r2SCAN+SOC gives trigonal Ti5MoAl2C4 (P3m1, no. 156) a N(E) within ~0.4 eV of E_F of 0.316 states/eV per atom.